First-principles data

| Crystal | Symmetry | System | Method | Remark | ¹⁷⁷Hf isotropic hyperfine parameter a_iso [MHz] | Dipolar ¹⁷⁷Hf hyperfine coupling constant T (A∥ = a_iso + 2T) [MHz] |
|---|---|---|---|---|---|---|
| alpha-quartz GeO2 | P3121 | pair made of Hf replacing Ge and Al replacing Ge, charge 0, spin 1/2, about C1 symmetry, nucleus: Hf with 4 O at 1.91 to 2.03 Å, part of the defect, 2.03 Å from the atom with the most spin | DD-PBE0 on HSE06 geometries | HSE06, which gave the structure, may spread the hole too far; the isotropic part lacks core polarization | -25.6 | 4.47 |
| monoclinic HfO2 | P21/c | Nb on Hf's site next to interstitial F, charge +1, spin 1/2, about C1 symmetry, nucleus: Hf with 7 O at 2.06 to 2.27 Å and 1 F at 2.23 Å, 2.2 Å from the atom with the most spin | DD-PBE0 on HSE06 geometries | the isotropic part lacks core polarization | -8.22 | 1.09 |
| hafnon (HfSiO4) | - | pair made of a Hf vacancy and P replacing Si, charge 0, spin 1/2, about C1 symmetry, nucleus: Hf with 8 O at 2.10 to 2.27 Å, 4.55 Å from the atom with the most spin | DD-PBE0 on HSE06 geometries | this charge is never the stable one; the isotropic part lacks core polarization | -1.41 | -0.05 |
| HfZrO4 | Pc | Mg on Hf's site next to interstitial H, polar orthorhombic phase, Hf and Zr in alternate (001) planes, charge 0, spin 1/2, about C1 symmetry, nucleus: Hf with 7 O at 2.02 to 2.27 Å, 2.27 Å from the atom with the most spin | DD-PBE0 on HSE06 geometries | this charge is never the stable one; the isotropic part lacks core polarization | -14.6 | -0.57 |
| InGaZnO4 | P2/m | pair made of antisite Zn on the Ga sublattice and Hf replacing In, Ga and Zn ordered in rows, charge +1, spin 1/2, on the In site with 6 O at a mean 2.19 Å, about Cs symmetry, nucleus: Hf with 7 O at 2.08 to 2.33 Å, part of the defect, 6.18 Å from the atom with the most spin | r2SCAN on HSE06 geometries | the isotropic part lacks core polarization | -0.69 | 0.06 |
| wurtzite AlN | P63mc | Hf on Al's site next to a vacancy of Al, charge +1, spin 3/2, about Cs symmetry, nucleus: Hf with 4 N at 1.96 to 2.07 Å, part of the defect, 4.47 Å from the atom with the most spin | HSE06 | the ground state is unsure; the isotropic part lacks core polarization | -2.56 | 0.30 |